formula	symmetry	system	theory	remark	E_f [eV]
ScZnAlO4	R3m, #160	neutral vacancy on the oxygen sublattice (V(O)) (next to 1 Al and 3 Sc), under -3% of biaxial strain in the (0001) plane (on the ordered crystal's own axes), 28-atom cell, from the pure elements	DFT (PBEsol)	-	6.74
ordered W0.25Mo0.75S2	Pmm2, #25	neutral vacancy on the molybdenum sublattice (V(Mo)) (site 2 of 3), 24-atom cell, from the pure elements	DFT (LDA)	doubtful: it includes the strain energy of another functional's geometry	6.93
ScAlN2	P4/mmm	neutral N vacancy (next to 4 Al and 2 Sc), 32-atom cell, from the pure elements	DFT (LDA)	doubtful: it includes the strain energy of another functional's geometry	3.81
ordered Sn0.5Si0.5C	P63mc, #186	neutral silicon antisite on the tin site (Si(Sn)), 32-atom cell, from the pure elements	DFT (PBE)	-	-2.19
Li4NF	I41/a, #88	neutral vacancy on the fluorine sublattice (V(F)), 24-atom cell, from the pure elements	SevenNet-l3i5 (machine-learned potential)	-	6.16
ordered Sn0.25Si0.75O2	C2/m, #12	neutral vacancy on the oxygen sublattice (V(O)) (next to 2 Si and 1 Sn), 48-atom cell, from the pure elements	r²SCAN+D3(BJ)	-	5.18
ordered In0.5Al0.5P0.75As0.25	Cm, #8	neutral vacancy on the phosphorus sublattice (V(P)) (next to 1 Al and 3 In), under +0.5% of biaxial strain in the (001) plane (on the ordered crystal's own axes), 48-atom cell, from the pure elements	DFT (PBEsol)	doubtful	2.77
Ta5AuS	F-43m, #216	neutral vacancy on the sulfur sublattice (V(S)), 28-atom cell, from the pure elements	PET-OMat-S (machine-learned potential)	-	2.38
PtPdAu2	P2/m	neutral Au vacancy (next to 6 Au, 2 Pd and 4 Pt), 32-atom cell, from the pure elements	SevenNet-l3i5 (machine-learned potential)	-	0.64
PtPdTe4	P21/c, #14	neutral vacancy on the tellurium sublattice (V(Te)) (next to 2 Pd, 1 Pt and 1 Te), 24-atom cell, from the pure elements	DFT (r2SCAN)	doubtful	1.40
cubic Ti2C	-	neutral native carbon interstitial (C(i)), 24-atom cell, C-rich	vdW-DF-C09	doubtful: it includes the strain energy of another functional's geometry	-2.20
ordered Sn0.1Si0.4Ge0.5	Cm, #8	neutral tin antisite on the germanium site (Sn(Ge)) (site 4 of 5), 30-atom cell, from the pure elements	DFT (PBEsol)	doubtful: it includes the strain energy of another functional's geometry	0.54